Calculated properties

* ZrNbTi2O8 (space group C222, #21): GGA-PBE (remark: doubtful) electronic density of states near the Fermi level (within about 0.4 eV) 0.351 states/eV per atom, spin polarisation near the Fermi level 39.79 %